First-principles data

- As23La24Ra (I422): r²SCAN+rVV10 net magnetization 0.00 μ_B/atom
- InKSb2 (P42/mnm): r²SCAN+rVV10 net magnetization 0.00 μ_B/atom